{"formula": "NaGaI4", "case": "2D form, lattice fixed to that of NaAlI4", "xc": "PBEsol", "electron affinity (EA) [eV]": 4.98}
{"formula": "BiCl3", "case": "2D form", "xc": "PBEsol+D3(BJ)", "electron affinity (EA) [eV]": 4.25}
{"formula": "Mo3Se5S", "case": "2D form", "xc": "r2SCAN", "remark": "doubtful", "electron affinity (EA) [eV]": 4.17}
{"formula": "ordered W0.5Mo0.5Te2", "case": "2D form", "xc": "PBEsol", "electron affinity (EA) [eV]": 3.66}
{"formula": "ordered Cd0.5Hg0.5Br2", "case": "2D form, lattice fixed to that of CdHgCl4", "xc": "HSE06", "electron affinity (EA) [eV]": 4.43}
{"formula": "TiSnS4", "case": "2D form, lattice fixed to that of ZrSnS4", "xc": "PBE", "electron affinity (EA) [eV]": 6.34}
{"formula": "VSeTe", "case": "2D form, +2% uniaxial strain along the shortest lattice vector", "xc": "PBEsol", "electron affinity (EA) [eV]": 5.17}
{"formula": "CdSn3O4", "case": "2D form, uniaxial strain of -2% in the sheet plane, transverse to the shortest primitive vector", "xc": "HSE06@PBE", "remark": "doubtful", "electron affinity (EA) [eV]": 2.57}
{"formula": "ThTe3", "case": "sheet", "xc": "r2SCAN+SOC", "electron affinity (EA) [eV]": 4.69}
{"formula": "AgP2BiS6", "case": "sheet", "xc": "r2SCAN", "remark": "doubtful", "electron affinity (EA) [eV]": 4.15}
{"formula": "WSSe", "case": "sheet", "xc": "HSE06", "remark": "doubtful: the step to a band edge, which was taken from another method's bands, may not hold here", "electron affinity (EA) [eV]": 3.04}
{"formula": "CdI2", "case": "sheet, +3% biaxial strain in its plane", "xc": "HSE06@PBE", "electron affinity (EA) [eV]": 3.57}
{"formula": "SnS", "case": "2D form, strained +1.5% along both in-plane axes", "xc": "LDA", "electron affinity (EA) [eV]": 3.45}
{"formula": "ZrSn3S8", "case": "2D form, strained +1.2% along both in-plane axes", "xc": "LDA", "electron affinity (EA) [eV]": 6.22}
{"formula": "Ga6Se5S", "case": "2D form", "xc": "PBE", "remark": "doubtful", "electron affinity (EA) [eV]": 3.82}
{"formula": "W3S4Se2", "case": "2D form, strained +1.2% along both in-plane axes", "xc": "LDA", "remark": "doubtful", "electron affinity (EA) [eV]": 4.05}